Calculated properties

[r2SCAN on r2SCAN+rVV10 geometries] bare (111) slab of bixbyite-phase In2O3, C atom (bonded to 3 H and Si; C-Si 1.88 Å) of intact adsorbed SiMe2(NMe2)2, adsorbed at an areal density of 0.56/nm²: initial-state Bader charge of C (no core hole) = -0.67 e, q_Bader(C) with the core hole (hole charge included) = -1.36 e, Bader electrons gained by the adsorbate upon core-hole creation (overestimates the charge transfer) = 0.14
[r2SCAN meta-GGA] a-In–Ga–Zn–O with cation ratio In:Ga:Zn = 2:1:2, In atom (bonded to 4 O and 1 H; to 5 O without the defect; 1.89 Å from the defect) at an O vacancy holding two H (charge +2; as one H on metal and a hydroxyl; the missing O was bonded to 3 In and 1 Zn; nearest metals Zn at 1.9 Å, In at 2.1 Å, In at 2.2 Å, Ga at 3.7 Å and In at 3.8 Å) (remark: not checked against measurements; a learned potential made the glass; without the cell's charged background, about 0.2 eV higher per unit of positive charge; with the core hole its sign may differ): In 1s binding energy shift in the initial-state approximation, relative to the In mean in the pristine film = 0.69 eV, initial-state In 1s core-level binding energy shift relative to the same atom in the defect-free structure = 0.46 eV
[PBEsol ΔSCF on r2SCAN+rVV10 geometries] bare monoclinic HfO2(001), surface Hf atom (bonded to 6 O, and to F of the adsorbate; 1.0 Å below the adsorbate-free surface's top heavy atom; one of 2 alike) beside intact adsorbed MoF6, coverage 0.95 per nm² (remark: its lab check passed, but had no case like this; the surface is metastable, as it has a lower form; partly dissociated, with a bond stretched by over 18%; at best metastable, as a reacted form is lower; a bond of the surface opens; less sure for a transition metal in a compound): Hf 4f7/2 relative binding energy (substrate line set to zero) = 0.01 eV
[PBEsol on HSE06 geometries] alpha-quartz SiO2, (Ge_Si–Mg_Si) defect complex, charge -1, spin 1/2, about C1 symmetry, nucleus: Ge with 4 O at 1.73 to 1.74 Å, part of the defect, 1.74 Å from the atom with the most spin (remark: HSE06, which gave the structure, may spread the hole too far; the isotropic part lacks core polarization): ⁷³Ge Fermi contact hyperfine interaction = 14.0 MHz, ⁷³Ge dipolar hyperfine constant T (A∥ = a_iso + 2T) = -0.31 MHz
[r2SCAN meta-GGA] amorphous Ga-Zn oxide (Ga:Zn = 1:1), O atom (bonded to 1 Ga and 3 Zn; to 4 Zn without the defect; 2.68 Å from the defect) at an O vacancy with one H 2.2 Å away (charge -1; as H on metal; the missing O was bonded to 1 Ga and 3 Zn; the metals nearest to the vacant site are Ga at 1.5 Å, Zn at 1.7 Å, Zn at 1.8 Å, Zn at 2.0 Å and Ga at 3.3 Å) (remark: not checked against measurements; a learned potential made the glass; metals trap two of the electrons; without the cell's charged background, about 0.2 eV higher per unit of positive charge; with the core hole its sign may differ): O 1s binding energy shift in the initial-state approximation, relative to the O mean in the pristine film = -0.28 eV, initial-state O 1s core-level binding energy shift relative to the same atom in the defect-free structure = -0.07 eV
[PW6B95-D3(BJ)//ωB97X-D3(BJ)] gas-phase reaction AlF3 + HBr → AlBrF2 + HF: heat of reaction ΔH at 298 K = 24.9 kJ/mol
[a mean-field microkinetic model on optB88-vdW//rev-vdW-DF2 (worse than guessing on published processes)] thermal ALD of cobalt films on Co(0001) from Co(CO)3(NO), with O3 as the second reactant, doses: 10 Pa for 2 s then 100 Pa for 10 s, with 5 s purges (remark: this model missed its lab check; the growth of metal is probably false, as such processes give oxides; the model has no sink for the precursor's carbon, so any that stays limits growth; unlimited, CVD-like growth from an endless supply of gas, with solid CoN (which is unstable to its elements at 300 °C, and so stands for an impure film) favoured; the precursor alone deposits more if its residues can form a compound): net Co growth per cycle at 300 °C = 23 atoms/nm², net Co growth per cycle at 400 °C = 1300 atoms/nm²
[optB86b-vdW on r2SCAN geometries] TiSi2 in Cmcm, Ga in solid solution, Δμ_i ≤ 0 and vacancy E_f ≥ 0 as the only bounds on the rich limits, no limits from other compounds (remark: not checked against measurements): equilibrium E_a for interstitial diffusion from the ground-state site, Ti-rich = 6.13 eV, equilibrium E_a for interstitial diffusion from the ground-state site, Si-rich = 5.28 eV